Calculated properties

an O vacancy near the interface of HfO2/SiO2 on Si(110), 0.3 Å into the amorphous SiO2 from interface 2, the first interface of SiO2 with HfO2, at a site bonded to 1 Hf + 1 Si by HISS (remark: one site in one model; one charge is only metastable; includes a wider rearrangement of the stack; not converged with the cell's size; the same calculation in HSE06 missed its lab check) → transition level above valence band of Si (+2/+1) 2.22 eV, transition level above valence band of Si (+2/0) 1.48 eV
near-interface O interstitial in SiO₂/Si(001), bonded to 2 Si (charge +2) or 2 Si (charge -2), 0.4 Å into Si from interface 1 by r2SCAN meta-GGA (remark: one site in one model; one charge is only metastable; includes a wider rearrangement of the stack; its rebonding leaves an atom further out short of a bond; the same calculation in HSE06 missed its lab check) → transition level above valence band of Si (-1/-2) 1.05 eV